First-principles data

crystal	space group	system	functional	adsorption energy of whole H2 in r2SCAN [eV]
LiHoSe2	R-3m	(10-14) surface	DFT-r2SCAN	-0.15
SrMg4Ag	Cmcm	(150) surface	DFT-r2SCAN	-0.07
FeB-type zirconium monogermanide (001) surface	-	-	DFT-r2SCAN	-0.36
Sc4O5	I4/m	(130) surface	DFT-r2SCAN	-0.16
CrIrO4	Cmmm	(010) surface	DFT-r2SCAN	-0.27
Bi2Si3O9	P63/m	(0001) surface	DFT-r2SCAN	-0.05
hexagonal Ga3CoEr2 (10-11) surface	P6_3/mmc	-	DFT-r2SCAN	-0.23
Sc4As3Se	Cmmm	(010) surface	DFT-r2SCAN	-0.14
hexagonal SrGe3 (10-11) surface	P6_3/mmc	-	DFT-r2SCAN	-0.12
orthorhombic Cd2MgSe3 (010) surface	Imm2	-	DFT-r2SCAN	-0.06
monoclinic Hf3MgN4 (101) surface	C2/m	-	DFT-r2SCAN	-0.09
orthorhombic Ta3LaSr2O11 (001) surface	Immm	-	DFT-r2SCAN	-0.08